First-principles data

We ran r2SCAN+U on rhombohedral Ca4NiO6 (space group #167) and found that its rms displacement at 298 K (Ca, c) is 0.074 Å, its rms displacement at 298 K (Ca, perpendicular to c) is 0.077 Å, its rms displacement at 298 K (Ni, c) is 0.054 Å, its rms displacement at 298 K (Ni, perpendicular to c) is 0.056 Å, its rms displacement at 298 K (O, c) is 0.074 Å and its rms displacement at 298 K (O, perpendicular to c) is 0.079 Å. We ran DFT (r2SCAN) on LaNi2Ga5 (space group Immm) and found that its resistivity rise at 300 K is 0.35 % per K, its resistivity at 77 K is 2.9 μΩ cm, its resistivity of 8nm wire along best of three axes at 300 K is 30 μΩ cm, its current weighted mean free path at 300 K is 10 nm, its Drude lifetime at 300 K is 12 fs and its electronic thermal conductivity by Wiedemann Franz at 300 K is 46 W/(m K). When tetragonal spinel CdMn2O4 is calculated with r2SCAN+U, the energy above hull is 0.0 meV/atom and the density is 5.66 g/cm³. When orthorhombic Nd2SnS5 (space group #55) is calculated with DFT (r2SCAN), the mean phonon frequency (Nd) is 109 cm-1, the mean phonon frequency (Sn) is 132 cm-1 and the mean phonon frequency (S) is 231 cm-1. We ran r2SCAN+U on triclinic Cr(SeO3)F (space group #2) (at a temperature of 600 K) and found that its frequency below which heat is carried in 100 nm grains (50%) is 80 cm-1 and its frequency below which heat is carried in 100 nm grains (90%) is 316 cm-1. We ran r2SCAN + SOC on Ca2Ge (space group Pnma) (remark: The undoped crystal's own electrons and holes change the coefficient by 10 μV/K or more up to 10¹⁸ per cm³ at 600 K and up to 10¹⁹ at 900 K, and the second set's often at heavier doping and lower temperature too. Those values, of which some even have their sign reversed, hang on the gap, and on giving electrons and holes the same relaxation time. r2SCAN usually makes a gap too narrow. HSE06 gives these bands a gap of 0.74 eV) and found that its undoped conductivity over relaxation time (a, 300 K) is 1.9e-05 ×10¹⁸ per Ω m s, its undoped conductivity over relaxation time (a, 600 K) is 0.016 ×10¹⁸ per Ω m s, its undoped conductivity over relaxation time (a, 900 K) is 0.20 ×10¹⁸ per Ω m s, its undoped conductivity over relaxation time (b, 300 K) is 2.1e-05 ×10¹⁸ per Ω m s, its undoped conductivity over relaxation time (b, 600 K) is 0.019 ×10¹⁸ per Ω m s and its undoped conductivity over relaxation time (b, 900 K) is 0.24 ×10¹⁸ per Ω m s. When orthorhombic Mg2ZnO3 (space group #36) (at a temperature of 300 K) is calculated with DFT (r2SCAN), the lattice thermal conductivity is 30 W/(m K), the isotopically pure lattice thermal conductivity is 31 W/(m K), the lattice thermal conductivity in 100 nm grains is 15 W/(m K), the lattice thermal diffusivity is 11 mm²/s, the isochoric heat capacity is 2.63 MJ/(m³ K) and the heat capacity weighted anharmonic linewidth percent of frequency is 0.69. We ran DFT (r2SCAN) on orthorhombic Co2C (space group #58) (remark: without LO-TO splitting) and found that its top optical phonon is 688 cm-1. We ran DFT (r2SCAN) on orthorhombic BaSbF5 (space group #57) and found that its strongest infrared line is 302 cm-1, its strongest infrared line's intensity is 473 km/mol, its total infrared intensity is 1972 km/mol and its highest polar longitudinal frequency is 537 cm-1. We ran r2SCAN + SOC on negative charge carriers (e⁻) in cubic Li3AlN2 (space group #206) and found that its Seebeck coefficient at 300 K (doping 1e+18 per cm³) is -468 μV/K, its Seebeck coefficient at 300 K (doping 1e+19 per cm³) is -275 μV/K, its Seebeck coefficient at 300 K (doping 1e+20 per cm³) is -108 μV/K and its Seebeck coefficient at 300 K (doping 1e+21 per cm³) is -27 μV/K. We ran r2SCAN+rVV10 and r2SCAN on trigonal ordered Mg0.2Zn0.8Te (space group #156) (remark: signs depend on the cell's orientation) and found that its piezoelectric stress coefficient (e15) is -0.05 C/m², its piezoelectric stress coefficient (e22) is 0.05 C/m², its piezoelectric stress coefficient (e31) is -0.04 C/m² and its piezoelectric stress coefficient (e33) is -0.04 C/m². We ran r2SCAN + SOC on negative charge carriers (e⁻) in orthorhombic PbPdO2 (space group #74) (remark: The undoped crystal's own electrons and holes change the coefficient by 10 μV/K or more up to 10²⁰ per cm³ at 300 K, up to 10²⁰ at 600 K and up to 10²⁰ at 900 K, and the second set's often at heavier doping and lower temperature too. Those values, of which some even have their sign reversed, hang on the overlap, and on giving electrons and holes the same relaxation time. r2SCAN can close a real gap. HSE06 gives these bands a gap of 0.94 eV) and found that its highest power factor over relaxation time (300 K) is 9.5 ×10¹⁰ W/(m K² s), its highest power factor over relaxation time (600 K) is 29 ×10¹⁰ W/(m K² s) and its highest power factor over relaxation time (900 K) is 47 ×10¹⁰ W/(m K² s). When negative charge carriers (e⁻) in hexagonal diamond Si is calculated with r2SCAN + SOC (remark: The undoped crystal's own electrons and holes change the coefficient by 10 μV/K or more up to 10¹⁸ per cm³ at 600 K and up to 10¹⁹ at 900 K, and the second set's often at heavier doping and lower temperature too. Those values hang on the gap, and on giving electrons and holes the same relaxation time. r2SCAN usually makes a gap too narrow. HSE06 gives these bands a gap of 0.95 eV), the highest power factor over relaxation time (300 K) is 28 ×10¹⁰ W/(m K² s), the highest power factor over relaxation time (600 K) is 84 ×10¹⁰ W/(m K² s) and the highest power factor over relaxation time (900 K) is 150 ×10¹⁰ W/(m K² s). When Zn5Te4S (space group Imm2) is calculated with r2SCAN+rVV10 and r2SCAN (remark: signs depend on the cell's orientation), the piezoelectric strain coefficient (d15) is 1.4 pC/N, the piezoelectric strain coefficient (d24) is -0.8 pC/N, the piezoelectric strain coefficient (d31) is 0.7 pC/N, the piezoelectric strain coefficient (d32) is -0.7 pC/N and the piezoelectric strain coefficient (d33) is 0.6 pC/N. We ran r2SCAN+rVV10 on monoclinic Cs2GeSe4 (space group #12) (at a temperature of 300 K) and found that its frequency below which heat is carried (50%) is 21 cm-1 and its frequency below which heat is carried (90%) is 50 cm-1. When ReO3-type ScF3 is calculated with DFT (r2SCAN), the strongest infrared line is 467 cm-1, the strongest infrared line's intensity is 1633 km/mol, the total infrared intensity is 2148 km/mol and the highest polar longitudinal frequency is 672 cm-1. When DyBi2O4Br (space group P4/mmm) is calculated with DFT (r2SCAN), the electron Frohlich coupling is 1.40, the electron polaron binding is 62 meV, the electron polaron mass is 0.34 m_e, the hole Frohlich coupling is 2.79, the hole polaron binding is 128 meV and the mean longitudinal polar phonon is 44 meV. When tetragonal Hf2PdSb3 (space group #115) is calculated with DFT (r2SCAN), the superconducting gap is 0.25 meV, the gap spread is 47 %, the London penetration depth is 63 nm, the coherence length is 280 nm, the Sommerfeld coefficient with phonon enhancement is 10 mJ/(K² mol of formula units) and the states of both spins at Fermi level is 0.45 per eV per atom. When C40 CrSi2 (space group #180) is calculated with DFT (r2SCAN), the percent change of axes for 1 percent of volume (a) is 0.35 and the percent change of axes for 1 percent of volume (c) is 0.30. We ran DFT (r2SCAN) on orthorhombic K2CdPb (space group #63) (at a temperature of 300 K) and found that its median free path (heat carriers) is 17 nm, its median speed (heat carriers) is 1.2 km/s and its median lifetime (heat carriers) is 11 ps. When rhombohedral Tl2Pb(SeO4)2 (space group #166) is calculated with r2SCAN+rVV10, the energy above hull is 0.0 meV/atom, the cohesive energy is 3.79 eV/atom, the density is 7.21 g/cm³ and the formation energy with spin-orbit coupling is -0.962 eV/atom. When tetragonal NaPrO2 (space group #141) is calculated with DFT (r2SCAN), the isochoric specific heat at 298 K is 0.442 J/(g K). We ran r2SCAN + SOC on Cu3VTe2Se2 (space group Cmm2) (remark: The undoped crystal's own electrons and holes change the coefficient by 10 μV/K or more up to 10¹⁸ per cm³ at 600 K and up to 10¹⁹ at 900 K, and the second set's often at heavier doping and lower temperature too. Those values hang on the gap, and on giving electrons and holes the same relaxation time. r2SCAN usually makes a gap too narrow) and found that its undoped carriers of each sign (600 K) is 2.6e+17 per cm³ and its undoped carriers of each sign (900 K) is 5.2e+18 per cm³. When BaPt3Cu2 (space group P6/mmm) is calculated with DFT (r2SCAN), the resistivity at 300 K (a) is 20 μΩ cm and the resistivity at 300 K (c) is 16 μΩ cm. When Zr 3d in orthorhombic ZrGe2 (space group #63) (reference: zirconium, in space group 194) is calculated with DFT (r2SCAN), the binding energy from the Fermi level is 179.51 eV, the binding energy shift is 0.71 eV, the initial state part of the shift is 0.60 eV and the screening part of the shift is 0.11 eV. We ran DFT (r2SCAN) on orthorhombic ordered Mg2.5Zn0.5N2 (space group #59) (at a temperature of 600 K) and found that its lattice thermal conductivity (a) is 3.9 W/(m K), its lattice thermal conductivity (b) is 3.2 W/(m K) and its lattice thermal conductivity (c) is 3.8 W/(m K). We ran r2SCAN + SOC on hole-type charge carriers in orthorhombic BiGa2OF7 (space group #44) and found that its Seebeck coefficient at 600 K (doping 1e+18 per cm³) is 795 μV/K, its Seebeck coefficient at 600 K (doping 1e+19 per cm³) is 597 μV/K, its Seebeck coefficient at 600 K (doping 1e+20 per cm³) is 398 μV/K and its Seebeck coefficient at 600 K (doping 1e+21 per cm³) is 196 μV/K. We ran r2SCAN + SOC on negative charge carriers (e⁻) in X2-Sc2SiO5 (space group #15) and found that its highest power factor over relaxation time (300 K) is 8.1 ×10¹⁰ W/(m K² s), its highest power factor over relaxation time (600 K) is 10 ×10¹⁰ W/(m K² s) and its highest power factor over relaxation time (900 K) is 11 ×10¹⁰ W/(m K² s). When monoclinic Y6S5 (space group #12) is calculated with DFT (r2SCAN), the plasma energy is 2.8 eV, the root mean square Fermi speed is 0.40 ×10⁶ m/s, the states of both spins at Fermi level is 0.42 per eV per atom, the electron phonon coupling lambda is 0.39, the transport electron phonon coupling is 0.40 and the phonon energy below which half of the transport coupling lies is 15 meV. When Nb2Te3 (space group C2/m) is calculated with r2SCAN+rVV10, the volume is 24.8 Å³/atom. We ran r2SCAN + SOC on chalcopyrite-type ZnGeP2 and found that its undoped Seebeck coefficient (900 K) is 17 μV/K. We ran DFT (r2SCAN) on tetragonal MgZn2BeO4 (space group #121) and found that its largest shear thickness coupling k2 is 8.6 %, its largest clamped film e31f is 0.88 C/m² and its largest harvesting figure is 11.0 GPa.